First-principles data

According to HSE, NbWTa2C4 in No. 65 has a theoretical band gap of 0.00 eV. According to WC, Au2RbSbSe4 in No. 23 (at 1.5 GPa) (remark: doubtful: it relaxed to a cell whose proportions differ from the given one's by over 8%) has a theoretical band gap of 0.00 eV.